Simulation summary

Formula	Space group	Functional	Calculated bandgap energy [eV]
OsCuO₃	R3̄c, No. 167	HSE06 hybrid DFT	0.89